Ba5InAl5 (space group P-6m2)
functional: r2SCAN+SOC
density of electronic states g(E) within roughly 0.4 eV on either side of the Fermi level: 0.615 states/eV per atom

orthorhombic YAuSi (space group Pnma)
functional: HSE06
density of electronic states g(E) within roughly 0.4 eV on either side of the Fermi level: 0.251 states/eV per atom

monoclinic Ge3AsP2 (space group C2/m), isolated sheet, 2 layers
functional: HSE06+D3(BJ)
ionization potential (IP): 5.46 eV

TiTaNb3 (space group C2/m)
functional: MACE-MPA-0 (machine-learned potential)
Voigt–Reuss–Hill shear modulus: 24.71 GPa
modulus of elasticity (Hill average): 70.31 GPa
ν (Hill average): 0.423
speed of sound (longitudinal, polycrystalline): 4.451 km/s
v_t (polycrystal): 1.627 km/s
Θ_D (elastic): 209.6 K

triclinic Cu2ZrSSeTe (space group P-1), Bi substitutional on Te (BiTe), 1 in 4
functional: HSE06
calculated ε(lowest unoccupied) − ε(highest occupied): 0.000 eV

(100)-oriented tetragonal Ga3Al2As2Sb3 surface (space group I-4m2), 4.2 Å film
functional: PBEsol
remark: doubtful: the cells may differ in a second way, such as a distortion that only some of them made, so their differences needn't come from the stated change
ionization potential (IP): 4.89 eV

cubic Ba2CoTaO6 (space group Fm-3m), Hf substitutional on Ta (HfTa), 1 in 4
functional: r2SCAN
remark: doubtful
substitution energy: 0.36 eV

Pt3CuAl2 (space group P4/mmm)
functional: MACE-MPA-0 (machine-learned potential)
softest optical mode frequency at q = 0 (negative if unstable): 40.62 cm-1

monoclinic CuFeBr2I2 (space group C2)
functional: PBEsol
remark: not the ground state
length of lattice vector a: 8.356 Å
unit-cell edge length b: 10.87 Å
unit cell dimension c: 5.824 Å

rocksalt CrN (space group Fm-3m), Ga substitutional on Cr (GaCr), 1 in 16
functional: PBEsol
remark: not the ground state
length of lattice vector a: 4.073 Å
doped-site bond distance d_avg, averaged over the 6 nearest neighbours: 2.047 Å

Ba4LaO5 (space group I4), (100) surface, 12.8 Å film
functional: HSE06
density of electronic states g(E) within roughly 0.2 eV on either side of the Fermi level: 0.205 states/eV per atom

hexagonal Pd3Au3Ga2 (space group P-62m)
functional: BEEF-vdW
remark: doubtful: it includes the strain energy of another functional's geometry
ΔE_f: -0.32 eV atom⁻¹

orthorhombic Sn2Te3S (space group Fmm2)
functional: r2SCAN+D3(BJ)
mean Te–neighbor distance (2 nearest neighbors): 2.771 Å

monoclinic Sr2IrGaO6 (space group C2/m)
functional: r2SCAN
density of electronic states g(E) within roughly 0.4 eV on either side of the Fermi level: 0.317 states/eV per atom
spin polarisation in the vicinity of the Fermi level: -78.92 %
maximum local spin moment: 1.098 Bohr magnetons

Au12InSb3 (space group Fmm2)
functional: r2SCAN
ΔE_f: 0.04 eV atom⁻¹

(11-20)-oriented rhombohedral Sn4SbP2 surface (space group R-3m), 10.2 Å film
functional: HISS
remark: doubtful: it includes the strain energy of another functional's geometry
surface energy γ: 0.38 J/m²

HfMo2 (space group Fd-3m), neutral H interstitial, 24-atom cell
functional: PBEsol
density of electronic states g(E) within roughly 0.4 eV on either side of the Fermi level: 0.550 states/eV per atom

(010)-oriented orthorhombic Mg2HgS3 surface (space group Fdd2), 18.2 Å film
functional: PBEsol+D3
ionization potential (IP): 6.24 eV

zincblende ZnSe, P substitutional on Zn (PZn), 1 in 16
functional: r2SCAN+rVV10
calculated largest E_g near the Fermi energy: 1.370 eV
calculated ε(lowest unoccupied) − ε(highest occupied): 0.000 eV
observed: undoped ZnSe (F-43m): band gap 2.8 eV (bulk)

monoclinic Al3B5N5P3 (space group Cm), isolated sheet, 2 layers
functional: r2SCAN+D3(BJ)
remark: doubtful: the cell may not be fully relaxed
vertical distance between the top and bottom atoms: 19.82 Å
average spacing between neighboring layers: 11.42 Å

monoclinic Ca5MnP4 (space group Cm), neutral antisite Mn on the Ca sublattice (MnCa) (site 3 of 5), 30-atom cell
functional: HSE06
remark: not the ground state
calculated largest E_g near the Fermi energy: 1.417 eV
calculated ε(lowest unoccupied) − ε(highest occupied): 1.417 eV
cell spin magnetic moment: 20 Bohr magnetons
maximum local spin moment: 4.608 Bohr magnetons

cubic WPdNi4 (space group F-43m), neutral antisite Ni on the Pd sublattice (NiPd), 24-atom cell, from the pure elements
functional: PBEsol
ΔE_f: 0.46 eV

trigonal GeSi11 (space group P31m), neutral Si vacancy (VSi) (site 4 of 5), 36-atom cell, Ge-rich
functional: LAK
remark: doubtful: it includes the strain energy of another functional's geometry
ΔE_f: 4.37 eV

tetragonal Y2PtGa8 (space group P4/mmm), neutral Ga vacancy (VGa) (site 2 of 3), 33-atom cell, from the pure elements
functional: HSE06
remark: doubtful: it includes the strain energy of another functional's geometry
ΔE_f: 1.05 eV